Simulation summary

We ran HSE06 on RbAlSiO4 in #33 and found that its calculated smallest direct gap is 6.25 eV and its calculated energy gap including spin-orbit interaction is 6.25 eV. We ran HSE06 on GdAuTe2 in P-421m and found that its calculated smallest direct gap is 0.87 eV. When In5As3Se3 in #8 is calculated with HSE06, the calculated smallest direct gap is 1.07 eV, the density ρ is 5.32 g/cm^3 and the energy relative to competing phases is 6 meV atom⁻¹. When Y3ZrO6 in #146 (no spin) is calculated with r2SCAN, the calculated smallest direct gap is 0.81 eV.